First-principles data

hydroxylated (-111) surface of monoclinic HfO2 (2.3 terminal OH/nm², 2.3 bridging OH/nm², 2.3 H2O/nm²), surface Hf atom (bonded to 6 O; 2.3 Å below the adsorbate-free surface's top heavy atom) beside intact adsorbed Hf(NMe2)4, coverage 0.76 per nm² by r2SCAN ΔSCF on r2SCAN+rVV10 geometries (remark: its lab check passed, but had no case like this; its calibration, in a metal, may not carry over; at best metastable, as a reacted form is lower; a bond of the surface opens; less sure for a transition metal in a compound) => core-level Hf 4f7/2 binding energy (from the vacuum level of the adsorbate-free surface, calibrated to one measured line) 20.91 eV